Task: estimate the ωB97M-V//r²SCAN+rVV10 result for the ligand transfer F* + SiHCl(CH3)2 → Cl* + SiHF(CH3)2, which hands Cl to a top Cd atom (originally bonded to 7 F) on CdF2 (111) (lateral cell area of 1.50 nm²) (remark: r2SCAN+rVV10 missed its lab check on barriers).
Answer: activation barrier (from the adsorbed state) 0.27 eV, transition-state energy (relative to the separated reactants) -0.24 eV and reverse barrier (from the adsorbed products) 1.34 eV

Task: estimate the HSE06 (partly with r²SCAN force constants) + T-matrix and Boltzmann transport result for interstitial Al in zinc-blende InP (F-43m) (charge +2, 1 unpaired electron, no free-carrier scattering) (remark: the same calculation in r2SCAN missed its lab check on dopants that give free carriers; the defect's scattering is probably a little low; leaves out scattering by the defect's spin or reorientation).
Answer: threshold defect concentration (lowering the lattice thermal conductivity at 300 K by 10%) 3.7e+18 cm⁻³ and threshold defect concentration (lowering the lattice thermal conductivity at 300 K by 50%) 5.6e+19 cm⁻³

Q: What does RPBE on rescaled r²SCAN geometries give for an added nitrogen atom in amorphous Ta50N32O18 (gas-phase N2 in equilibrium with the half-filled most stable site, ideal-gas approximation, mean over simulation cells) (remark: not checked against measurements; a site's energy may be too low, if the glass itself settled; a most stable site has a host atom moved to another place, and a lower one may have been missed; a cell of the glass isn't fully settled; a learned potential made the glass)?
A: The log10 of the gas pressure in bar (25 °C) is -51.0, the log10 of the gas pressure in bar (100 °C) is -39.0 and the log10 of the gas pressure in bar (400 °C) is -17.6.

Task: estimate the r²SCAN+rVV10 result for a surface Zr atom (bonded to 7 O, and to F of the adsorbate; 1.7 Å below the adsorbate-free surface's top heavy atom) beside intact adsorbed BF3 on (-111)-oriented monoclinic ZrO2 after surface hydroxylation (4.5 × 10¹⁴ OH/cm² in bridging sites) (adsorption density 0.75 nm⁻²) (remark: a bond of the surface opens).
Answer: shortest bond length Zr-O 2.01 Å, longest bond length Zr-O 2.34 Å and bond length Zr-F (to the adsorbate) 2.47 Å

Task: estimate the rev-vdW-DF2 result for HI on Si-terminated PtSi(011) (cell axes b < a < c) pre-covered with 6.3 I/nm² (simulation cell of 1.58 nm² in the surface plane) (remark: the surface itself rearranges).
Answer: I-H bond length within the adsorbate 1.65 Å

Q: What does r²SCAN on PBEsol geometries give for Hf randomly substituted for W in cubic tungsten (W) (Im-3m) (c = 12.0/100 per lattice site)?
A: The density of states at the Fermi level is 0.37 states/(eV atom).

Task: estimate the r²SCAN+rVV10 result for a restructured, hydroxylated tetragonal-phase SrTiO3(001) slab, SrO-terminated, with OH bridging pairs of Sr and lattice OH, 5.0 OH per square nanometre swapped for Br (lateral cell area of 1.21 nm²) (remark: a rebuilt layer, which a real surface needn't reach).
Answer: mean Bader charge (added Br bonded to 4 Sr) -0.79 e and mean Br-Sr bond length (added Br bonded to 4 Sr) 3.150 Å

Q: What does LAK ΔSCF on r²SCAN geometries give for indium zinc oxide (amorphous, 2 In per 1 Zn) (quenched sample no. 5, free of defects) (remark: such values missed their lab check; a learned potential made the glass)?
A: The change in the mean binding-energy difference O 1s less In 3d (relative to crystalline In2O3) is -0.10 eV and the change in the mean binding-energy difference O 1s less Zn 2p (relative to crystalline ZnO) is -0.64 eV.

Task: estimate the r2SCAN meta-GGA result for an Y_{Al}-Ca_{Al} pair in α-aluminium oxide (charge -1, atom: Y with 9 O at 2.04 to 3.07 Å, part of the defect).
Answer: Bader charge of Y (ground state) 2.16 e

Task: estimate the r²SCAN+rVV10 on rev-vdW-DF2 geometries result for an ordered monolayer of the amine C18H39N (R-NH2 → RNH2*, R = octadecyl) on pristine Pt(111) (grafting density 4.28 molecules/nm², 2 per simulation cell) (remark: this kind of calculation missed its lab check; such changes were mostly too negative).
Answer: change in work function on coating -3.47 eV

Q: What does DD-r²SCAN give for Zr on La's site next to interstitial H in hexagonal La2O3 (P-3m1) (in its lowest form at each charge) (remark: not checked against measurements)?
A: The lowest principal value of the elastic dipole (positive if it expands the crystal) (charge +2, Fermi level at the valence band top) is -4.3 eV, the middle principal value of the elastic dipole (positive if it expands the crystal) (charge +2, Fermi level at the valence band top) is -0.5 eV and the highest principal value of the elastic dipole (positive if it expands the crystal) (charge +2, Fermi level at the valence band top) is 4.6 eV.

Q: What does DD-r²SCAN give for B on C's site next to S on C's site in 4H-SiC (P63mc) (in its lowest form at each charge) (remark: not checked against measurements)?
A: The lowest principal value of the elastic dipole (positive if it expands the crystal) (charge 0) is 20.6 eV, the middle principal value of the elastic dipole (positive if it expands the crystal) (charge 0) is 22.1 eV and the highest principal value of the elastic dipole (positive if it expands the crystal) (charge 0) is 23.4 eV.

Task: estimate the r²SCAN-D4/SMD//B3LYP-D4 result for the oxidation of the Si–Ge bond in Si(GeH3)3-GeH3 (a cluster model of SiGe) by aqueous H2O2 in the presence of HF (3 additional explicit water molecules, 1 M preassociated etchant, single-step oxidation) (remark: this method missed its lab check; the change with temperature is unreliable; ωB97M-V's barriers for Ge and SiGe are far above those from measured etch rates).
Answer: log10 of the Eyring rate per bond in s⁻¹ (80 °C, 1 mol/L of preassociated etchant) -3.4

Q: What does r²SCAN on HSE06 geometries give for a H_{i}-La_{Hf} pair in HZO (HfZrO4) (Pc) (polar orthorhombic phase, Hf and Zr in alternate (001) planes, charge -1, spin 1/2, about C1 symmetry, nucleus: Zr with 7 O at 2.03 to 2.30 Å, 3.53 Å from the atom with the most spin) (remark: hardly checked against measurements for such a metal; this charge is never the stable one; much of the isotropic part may be the PAW potential's error; the isotropic part is numerically unsure by about 3 MHz; the orbital term is left out, and may be large; the isotropic part lacks core polarization; in a test radical the isotropic part was over 25% off the all-electron value)?
A: The isotropic ⁹¹Zr hyperfine coupling a is -9.71 MHz.

Q: What does HSE06 hybrid DFT give for a C atom (bonded to 4 Si at 1.78 to 1.87 Å; 2.7 Å from the defect's centre; 1.6 Å into the 4H-SiC from the interface at the Si face (0001) of 4H-SiC) at interstitial H (charge +1; 1.1 Å into the amorphous SiO2 from the interface at the Si face (0001) of 4H-SiC) in a stack of nitrided SiO2 on the (0001) and (000-1) faces of 4H-SiC (remark: one small model of the interface)?
A: The intrinsic-atomic-orbital (IAO) charge of C (ground state) is -1.09 e.

Q: What does r²SCAN+rVV10 give for the reaction O-H* + Pd(acac)2 → O-Pd(acac)* + Hacac (first ligand exchange) on α-cristobalite SiO2(101) with 4.9 single silanols per nm² (1.63 nm² cell)?
A: The H-O distance at the transition state (a bond that the reaction forms) is 1.58 Å, the Pd-O distance at the transition state (a bond that the reaction forms) is 2.37 Å, the O-H distance at the transition state (a bond that the reaction breaks) is 1.00 Å, the Pd-O distance at the transition state (a bond that the reaction breaks, shorter of two) is 2.01 Å and the Pd-O distance at the transition state (a bond that the reaction breaks, longer of two) is 2.47 Å.

Task: estimate the vdW-DF2 result for BCl3 adsorbed on bare IrO2(110) (coverage 0.83 per nm², intact) (remark: the same calculation in r2SCAN+rVV10 missed its lab check; the thin slab distorts; at best metastable, as a reacted form is lower in r2SCAN+rVV10).
Answer: adsorption energy (negative if bound) -1.33 eV

Q: What does DFT (PBEsol) give for the band of the Ta-Cl stretch of Cl bonded to Hf and Ta (mixed with the Ta-Cl stretch of Cl bonded to Ta; one mode per cell) at the reacting site after the step O-H* + TaCl5 → O-TaCl4* + HCl on HfO2(-111) (monoclinic, hydroxylated, terminal OH 2.3/nm², bridging OH 2.3/nm²) (lateral cell size 1.3 nm²) (remark: not checked against measurements; the product may have lower forms; less sure, as it couples to atoms that were held; rough, from few k-points)?
A: The infrared intensity (per cell, summed over both in-plane directions) is 120 km/mol.

Task: estimate the DFT (PBEsol) result for the band of the C-H stretch of CH bonded to three C (the higher in wavenumber of 2 such; 3 modes per cell) at the reacting site after the step C-H* + Hf(NMe2)4 → C-Hf(NMe2)3* + HNMe2 on diamond(111), with one H on each top C atom (0.9 nm² cell) (remark: not checked against measurements; the product may have lower forms).
Answer: infrared intensity (per cell, field normal to the surface) 28 km/mol

Q: What does optB88-vdW//rev-vdW-DF2 give for the reaction HCOOH* → HCOO* + H* on Ru(0001) precovered with 1.9 (Cp) per nm² (1.59 nm² cell) (remark: the same calculation in rev-vdW-DF2 missed its lab check on clean surfaces' barriers)?
A: The activation barrier from the adsorbed reactant is 0.13 eV and the reverse activation barrier from the separately adsorbed products is 1.49 eV.

Q: What does rev-vdW-DF2 + harmonic transition-state theory give for near-surface diffusion of atomic N into the Mo(100) slab (initial state: most stable subsurface site down to 2.15 Å, final state: most stable site 2.15–4.3 Å deep, moving atom: the most weakly adsorbed of 4 N per cell (5.0 nm⁻²), others remain adsorbed) (remark: not checked against measurements)?
A: The log10 of the rate constant in s⁻¹ (200 °C) is -5.5, the log10 of the rate constant in s⁻¹ (300 °C) is -2.3 and the log10 of the rate constant in s⁻¹ (400 °C) is 0.0.

Task: estimate the r²SCAN+rVV10 result for (0001) cleavage of trigonal hafnium disulphide (HfS2) (P-3m1) (1T polytype, split across a 3.00 Å interplanar gap, sulfur exposed on both sides) (remark: on a k-mesh that may miss the band edges).
Answer: calculated band gap (rigidly separated, far apart) 1.52 eV

Q: What does r²SCAN+rVV10 give for non-polar orthorhombic (Pbcn) ZrO2 with N on 3.12% of the anion sites and Cl on 3.12% of the anion sites (fully relaxed Zr32O60N2Cl2 supercell)?
A: The effective coordination number of Zr is 5.6, the mean bond length of Zr is 2.099 Å, the effective coordination number of O is 2.8, the mean bond length of O is 2.097 Å, the effective coordination number of N is 3.9 and the mean bond length of N is 2.154 Å.

Task: estimate the ωB97M-V/C-PCM//B3LYP-D4 result for the aqueous cleavage of the Si-N bond of Si(CH3)3-NHSiH3 (a cluster model of SiCN) by HF2⁻ with NH4⁺ (3 further explicit waters, etchant at 1 mol/L, its parts already together, direct path with no adduct) (remark: this method missed its lab check).
Answer: Gibbs energy of the reactant complex relative to the separated reactants (25 °C) 48.4 kJ/mol, Gibbs energy of the transition state relative to the separated reactants (Si-F forms and Si-N breaks, 25 °C) 82.3 kJ/mol and Gibbs energy of the product complex relative to the separated reactants (25 °C) 4.0 kJ/mol